DFT results

Compound, Space group, Functional, Mean atomic volume [Å³ per atom]
VS3, P-1, HSE06+D3(BJ), 17